Simulation summary

| formula | symmetry | case | functional | remark | result | expt. |
|---|---|---|---|---|---|---|
| ordered LiTa0.5Nb0.5O3 | #146 | - | DFT-PBEsol | doubtful | electron effective mass 3.42 m_e | - |
| cubic LaAlO3 | #221 | +1% biaxial strain in the (001) plane | DFT-PBEsol | - | electron effective mass 0.53 m_e | - |
| RuCoSi4 (ruthenium cobalt silicide) | #166 | at 2.5 GPa | LAK | - | theoretical band gap 0.00 eV | - |
| S | #221 | - | DFT (LDA) | - | bulk modulus 102 GPa | S (orthorhombic, Fddd): bulk modulus 7.61 GPa |
| Ba2ZrSnO6 (barium zirconium tin oxide) | #123 | - | DFT-PBE | - | volume 14.9 Å³/atom | - |
| In2PAs | Pm | - | GFN1-xTB (tight binding) | - | volume 27.3 Å³/atom | - |
| ordered NbW0.5Mo0.5 | #35 | -0.8% uniaxial strain along [100] | DFT-PBE | - | lattice constant a 3.201 Å; lattice constant b 4.598 Å; lattice constant c 9.165 Å; density 11.46 g/cm³; mean distance to the nearest neighbour 2.746 Å; shortest distance from Mo to its first shell of neighbours 2.701 Å | - |
| InGaAlP3 (indium gallium aluminum phosphide) | #156 | started as P3m1 (form 2) | optB88-vdW | doubtful: it includes the strain energy of another functional's geometry | formation energy -0.43 eV/atom | - |
| Sn4S2TeSe | Pm | at 6 GPa | DFT-PBEsol | - | lattice constant a 4.235 Å; lattice constant b 4.036 Å; lattice constant c 10.95 Å; density 6.616 g/cm³; mean distance to the nearest neighbour 2.656 Å; shortest distance from Se to its first shell of neighbours 2.718 Å | - |
| Mo4S6SeTe | Pm | at 8 GPa | PBE+D3(BJ) | - | lattice constant a 5.422 Å; lattice constant b 3.136 Å; lattice constant c 11.70 Å; density 6.531 g/cm³; mean distance to the nearest neighbour 2.411 Å; shortest distance from Mo to its first shell of neighbours 2.364 Å | - |
| FeIr | R-3m | - | DFT-PBEsol | doubtful: the average over energy may be far from the value at the Fermi level itself, and can even change the other way | density of states within about 0.4 eV of the Fermi level 0.912 states/eV per atom | - |
| ordered AgCl0.6I0.4 | #71 | - | DFT-PBEsol | - | volume 22.9 Å³/atom | - |